formula  symmetry  method  result
Cd7Hg8YO16  C2/m  HSE06  magnetization M 0.0 μB per atom
Sn4Pr3Li4  Immm  r2SCAN  E_f -0.7 eV atom⁻¹